With B3LYP-D4/C-PCM, we obtain for aqueous Si-O hydrolysis of low-k OSG (cluster model Si(CH3)F2-OSiH3) (model with 3 extra explicit waters, reacting associatively in pure water) (remark: this method missed its lab check) a free-energy increase ΔG at 25 °C between the two states identified by ωB97M-V as setting the barrier of 74.8 kJ mol⁻¹. With r²SCAN+rVV10 with HSE06 band edges, we obtain for a palladium dopant on a cadmium site (Pd_Cd) in Mg3CdTe4 [P-43m, no. 215] (alloy with ordered site occupancies) a 0–0 transition energy for hole capture starting from charge state -1 of 1.43 eV, a Franck-Condon shift dFC for capture of a hole by a center of charge -1 of 0.25 eV, an avg. phonon energy (h⁺ capture at q = -1) of 23 meV, a S (Huang–Rhys, lower bound) for h⁺ capture at q = -1 of 11.0, a classical hole capture barrier (q = -1) of 1.39 eV and a FWHM at 300 K of the luminescence from hole capture by a centre of charge -1 of 0.28 eV. Calculations on the dissociation of adsorbed H2 into 2 adsorbed H on Si-terminated TaSi2(10-12) precovered with Si at 11.8 atoms/nm² (supercell area of 1.53 nm²) with optB88-vdW//rev-vdW-DF2 (remark: the same calculation in rev-vdW-DF2 missed its lab check on clean surfaces' barriers) yield a transition-state energy relative to the adsorbed reactant of 0.68 eV, a reverse Ea relative to isolated adsorbed products of 1.78 eV and a saddle-point energy with respect to the gaseous reactant of 0.58 eV. Calculations on an ordered monolayer of the amine C6H7N (R-NH2 → RNH2*, R = phenyl) on bare Ir(111) surface (packing density 3.93 molecules/nm², 2 per supercell) with optB88-vdW on rev-vdW-DF2 geometries (remark: this kind of calculation missed its lab check; such changes were mostly too negative; noisy by about 0.05 eV) yield a coating-induced work function change of -2.63 eV. Calculations on the gas-phase abstraction pathway from AlCl3 + GeH3 to AlCl2 + GeH3Cl with transition-state theory with Eckart tunneling on CCSD(T)//ωB97X-D3(BJ) (remark: this method's rates of abstraction were about tenfold off measurements; its basis overbinds saddles with such heavy atoms, so the barrier is probably too low) yield a log10 of the high-pressure-limit rate constant (cm³ molecule⁻¹ s⁻¹) at 100 °C of -25.1, a log10 of the high-pressure-limit rate constant (cm³ molecule⁻¹ s⁻¹) at 200 °C of -22.4, a log10 of the high-pressure-limit rate constant (cm³ molecule⁻¹ s⁻¹) at 300 °C of -20.7 and a log10 of the high-pressure-limit rate constant (cm³ molecule⁻¹ s⁻¹) at 400 °C of -19.4. With rev-vdW-DF2//r²SCAN+rVV10, we obtain for the etch step (*O)SiF3 + H2O(g) → *OH + SiF3(OH)(g) (H2O breaking the last Si-O back bond; once the site has reacted with 3 HF) on bare siloxane-reconstructed α-quartz SiO2(0001) (cell area 1.44 nm²) (remark: r2SCAN+rVV10 missed its lab check on barriers) an activation energy Ea with respect to the adsorbed reactant state of 1.26 eV, a transition-state energy minus the sum of the isolated reactant energies of 0.67 eV and an Ea,rev (from adsorbed products) of 1.16 eV. With r²SCAN on HSE06 geometries, we obtain for a barium dopant on a zirconium site (Ba_Zr) in monoclinic ZrO2 (charge -1, spin 1/2, about C1 symmetry, nucleus: Zr with 7 O at 2.01 to 2.74 Å, 2.74 Å from the atom with the most spin) (remark: this charge is never the stable one) an e²qQ/h (⁹¹Zr) of 30.7 MHz and a Voronoi spin population of the atom of -0.011 electrons. With DFT-HSE06, we obtain for the Si-for-C substitution in the near-interface region of the Al2O3/4H-SiC(0001) stack (0.5 Å into the 4H-SiC from interface 2, the C face, (000-1), of 4H-SiC against Al2O3, at a site bonded to 1 O + 3 Si, Fermi level at the VBM of 4H-SiC, against Si and graphite) (remark: one site in one model; not converged with the cell's size; not checked against measurements) an E_f (q = +1) of 0.39 eV. With r²SCAN-D4/SMD//B3LYP-D4, we obtain for H3O⁺-assisted B–O bond scission by aqueous H3PO4 in the BF2–OSi(OH)3 cluster model of borosilicate glass (associative route in 1 M pre-associated etchant with 3 extra explicit solvent waters) (remark: this method missed its lab check) a ΔG‡ at 25 °C (maximum rise in G from the reactants or any prior minimum) of 51.2 kJ mol⁻¹ and a log10 of the Eyring rate constant per bond (s⁻¹) at 25 °C and 1 M preassociated etchant of 3.8. With DFT-HSE06, we obtain for the copper–magnesium complex (Cu_i–Mg_Hf) in baddeleyite-type HfO2 (charge 0, spin 1/2, about C1 symmetry, nucleus: Hf with 7 O at 2.07 to 2.22 Å and 1 Cu at 2.65 Å, 2.65 Å from the atom with the most spin) a Voronoi spin population of the atom of -0.005 electrons and a d-orbital spin population in the atom's PAW sphere of -0.004 electrons. With PW6B95-D3(BJ)//ωB97X-D3(BJ), we obtain for the gas-phase ligand exchange Ir(cod)Cp + Al(CH3)3 → Ir(CH3)(cod) + Al(CH3)2Cp (cod: 1,5-cyclooctadiene) (remark: not checked against measurements; the saddle lies below the separated products; part of the path wasn't followed, so the barrier may be higher) an enthalpy of the singlet transition state relative to the separated reactants at 298 K of 36.2 kJ mol⁻¹. With HISS, we obtain for Ga on Si's site near the interface of amorphous SiO2 on amorphous InGaZnO4 (model 2) (2.8 Å into the amorphous SiO2 from interface 1, at a site bonded to 4 O) (remark: one site in one model; involves a charge at which the stack's own anions bond to each other; the same calculation in HSE06 missed its lab check) a thermodynamic transition level ε(+1/-1) relative to the valence band maximum of amorphous InGaZnO4 of 1.16 eV.